rhombohedral ScInO$_{3}$ [R3c], (11-20) surface, 10.7 Å film by SCAN (remark: doubtful: it includes the strain energy of another functional's geometry) => surface energy per unit area 1.5 J/m2
trigonal Te [P3121], (10-11) surface, 15.8 Å film by PET-OMAD-S (machine-learned potential) (remark: doubtful: the cells may differ in a second way, such as a distortion that only some of them made, so their differences needn't come from the stated change) => surface energy per unit area 0.2 J/m2
hexagonal BaSi$_{2}$ [P6/mmm], (11-20) surface, 10.3 Å film by PW91 (remark: doubtful: it includes the strain energy of another functional's geometry) => surface energy per unit area 0.3 J/m2
AuCuSn2 [Pnnm], (001) surface, 6.5 Å film by GGA-PBE => surface energy per unit area 0.7 J/m2
rocksalt TiC, (001) surface, 12.9 Å film by r²SCAN => surface energy per unit area 1.8 J/m2; vs expt.: TiC (Fm-3m): mean surface energy 1.19 J/m² (face)
rhombohedral KO$_{3}$Br [R3m], (11-20) surface, 12.1 Å film by PET-OMat-S (machine-learned potential) => surface energy per unit area 0.1 J/m2
orthorhombic ZrTiSi$_{4}$ [Amm2], (010) surface, 7.2 Å film by GGA-PBEsol => surface energy per unit area 2.1 J/m2
K5Ba2Sb3 [I4/mmm], (100) surface, 11.6 Å film by GGA-PBEsol => surface energy per unit area 0.3 J/m2
tetragonal NbP [I4$_{1}$md], (110) surface, 3.5 Å film by LDA => surface energy per unit area 2.5 J/m2
orthorhombic Mn$_{2}$GaSi [Pmn2$_{1}$], (100) surface, 7.7 Å film by LDA (remark: doubtful: it includes the strain energy of another functional's geometry) => surface energy per unit area 1.9 J/m2
monoclinic GeSi$_{2}$N$_{4}$ [P2$_{1}$/m], (010) surface, 5.9 Å film by PBE+D3(BJ) (remark: doubtful: it includes the strain energy of another functional's geometry) => surface energy per unit area 2.6 J/m2
triclinic ScTaO$_{4}$ [P-1], (010) surface, 5.1 Å film by revTPSS (remark: doubtful: it includes the strain energy of another functional's geometry) => surface energy per unit area 1.9 J/m2
orthorhombic ZrPtSi$_{2}$ [Pmn2$_{1}$], (100) surface, 6.1 Å film by LDA (remark: doubtful: it includes the strain energy of another functional's geometry) => surface energy per unit area 1.5 J/m2
rhombohedral InGaZnO$_{4}$ [R3m], (11-20) surface, 4.9 Å film by r²SCAN => surface energy per unit area 1.4 J/m2
B1 MgTe, (110) surface, 12.5 Å film by PET-OMAD-S (machine-learned potential) => surface energy per unit area 0.5 J/m2
orthorhombic Au$_{2}$S$_{3}$ [Fdd2], (010) surface, 10.6 Å film by PBE+D4 (remark: doubtful: it includes the strain energy of another functional's geometry) => surface energy per unit area 0.7 J/m2
rhombohedral RuCuAl$_{4}$ [R-3m], (11-20) surface, 6.1 Å film by PET-OMat-S (machine-learned potential) => surface energy per unit area 1.3 J/m2
rhombohedral GaAlAsSb [R3m], (11-20) surface, 4.2 Å film by AM05 (remark: doubtful: it includes the strain energy of another functional's geometry) => surface energy per unit area 0.5 J/m2
hexagonal NiFe [P-6m2], (11-20) surface, 6.2 Å film by GGA-PBE => surface energy per unit area 2.6 J/m2
SrCo2P2 [I4/mmm], (101) surface, 10.6 Å film by GGA-PBEsol => surface energy per unit area 1.3 J/m2
rhombohedral MgZnO$_{2}$ [R3m], (11-20) surface, 9.7 Å film by PBE+D3(BJ) (remark: doubtful: it includes the strain energy of another functional's geometry) => surface energy per unit area 1.6 J/m2
orthorhombic NiGe [Pnma], (100) surface, 5.3 Å film by GGA-PBE (remark: doubtful: it includes the strain energy of another functional's geometry) => surface energy per unit area 1.5 J/m2
hexagonal Mo$_{3}$InSe$_{3}$ [P6$_{3}$/m], (0001) surface, 6.7 Å film by MACE-MPA-0 (machine-learned potential) => surface energy per unit area 0.8 J/m2
Ag2In3 [P-3m1], (0001) surface, 11.7 Å film by r²SCAN => surface energy per unit area 0.5 J/m2
Ni [Fm-3m], (111) surface, 4.1 Å film by GGA-PBE => surface energy per unit area 1.9 J/m2; vs expt.: Ni (Fm-3m): mean surface energy 1.73 J/m²
Sr2ZrSnO6 [P4/mbm], (100) surface, 8.7 Å film by rev-vdW-DF2 (remark: doubtful: it includes the strain energy of another functional's geometry) => surface energy per unit area 1.3 J/m2
ScAgCdAl [F-43m], (110) surface, 9.4 Å film by SevenNet-0 (machine-learned potential) => surface energy per unit area 0.9 J/m2
tetragonal LaAlGe [I4$_{1}$md], (110) surface, 6.0 Å film by SevenNet-0 (machine-learned potential) => surface energy per unit area 0.8 J/m2
L12 ScAl3 [Pm-3m], (111) surface, 14.1 Å film by LDA (remark: doubtful: it includes the strain energy of another functional's geometry) => surface energy per unit area 1.4 J/m2
trigonal CdZnTe$_{2}$ [P3m1], (11-20) surface, 4.5 Å film by PET-OMAD-S (machine-learned potential) => surface energy per unit area 0.2 J/m2
PbSn4SeTe4 [I4mm], (100) surface, 9.0 Å film by GGA-PBE => surface energy per unit area 0.2 J/m2
MoSi2-type FeAl$_{2}$ [I4/mmm], (101) surface, 14.0 Å film by PET-OMAD-S+D3(BJ) (machine-learned potential) => surface energy per unit area 3.0 J/m2